According to CAM-B3LYP, orthorhombic Mg2Mn2TeSe3 (space group Fmm2) (remark: not the ground state) has a theoretical band-gap energy of 4.99 eV. At the PBEsol level, sulfur replacing antimony (SSb) in monoclinic Al6P5Sb (space group C2) (1 in 4) (remark: doubtful) shows a substitution energy E_sub of -1.29 eV. According to PBEsol, Pd substituting for Ca in Ca2Ta2O7 (space group Fd-3m) (1 in 8) has a theoretical energy separation between the highest filled and lowest empty states of 0.291 eV. At the PET-OMat-S (machine-learned potential) level, tetragonal BaPdSn3 (100) (space group I4mm) (9.8 Å film) shows a surface energy σ of 0.53 J/m^2. At the HISS level, a neutral gallium antisite on the indium site (GaIn) (site 1 of 2) in trigonal In2Ga6Se7S (space group P3m1) (48-atom cell) shows a theoretical widest DOS gap near the Fermi level EF of 1.946 eV and a theoretical energy separation between the highest filled and lowest empty states of 1.946 eV. At the HISS level, orthorhombic Ta4Pd (space group Fmmm) shows a theoretical band-gap energy of 0.00 eV. According to r2SCAN+SOC, tetragonal Nb2Si (100) (space group I4/mcm) (12.3 Å film) has an E_vac − EF of 3.58 eV. At the HISS level, the (101) surface of RbCaF3 (space group P4/mbm) (14.5 Å film) shows a valence band maximum below the vacuum level of 9.79 eV. At the PBEsol level, silver replacing gold (AgAu) in orthorhombic Pt3Au (space group Cmmm) (1 in 8) shows a substitution energy E_sub of -0.19 eV. At the PBEsol level, a neutral zirconium antisite on the lead site (ZrPb) in monoclinic Tl2PbZrS4 (space group C2/c) (32-atom cell, from the pure elements) shows a defect formation energy of -1.18 eV. According to r2SCAN+SOC, monoclinic AgAuS2 (010) (space group C2/m) (7.2 Å film) (remark: doubtful: it includes the strain energy of another functional's geometry) has a surface energy σ of 1.07 J/m^2. According to PBEsol, hexagonal Ca2Cu3Zn (space group P63/mmc) (remark: without LO-TO splitting) has a highest-frequency Γ mode without LO–TO splitting of 224 cm⁻¹.